Simulation summary

Within DFT-PBE, ordered Ge0.5Si0.5O2 in #5 is found to have an average electron effective mass of 0.60 m_0. SnSiO4 in P-3m1 was studied in DFT-PBE, where its average volume per atom equals 22.4 Å³ per atom. Within DFT-PBE, c-boron nitride is found to have an average electron effective mass of 0.39 m_0. Within PET-MAD-S 1.6 (machine-learned potential), MoNbAg2Al4 in #25 is found to have an average volume per atom of 16.0 Å³ per atom.